Simulation summary

BaSr2MgTe4 in P2/m | rSCAN (remark: doubtful: it includes the strain energy of another functional's geometry) | ΔHf: -1.68 eV per atom
SrBa2NP in P4/mmm, tetragonal | LDA | ΔHf: -1.00 eV per atom
InAlK2Te4 in I-42m, tetragonal | LDA | volume per atom: 31.0 Å³/atom
Sc3GeSe2 in Immm, +1.5% uniaxial strain along [100] | HSE12 | calculated band gap: 0.00 eV
BiTlNa2I6 in R3, rhombohedral | vdW-DF-C09 (remark: doubtful) | average electron effective mass: 0.73 mₑ
Nb3WSi3Ge in Pm, monoclinic | BEEF-vdW (remark: doubtful: it includes the strain energy of another functional's geometry) | ΔHf: -0.20 eV per atom
Cs2CaS2O8 in R-3m | r2SCAN | frequency of the lowest Γ-point optical mode (negative values denote imaginary frequencies): -54.01 cm⁻¹ | ⟨ε∞⟩: 2.599 | orientationally averaged refractive index in the long-wavelength limit: 1.612 | birefringence Δn (ne − no): -0.006
Rh3Pd3Zn3InGa2 in Cmm2 | LDA | DOS within ~0.4 eV of EF: 0.358 states/eV per atom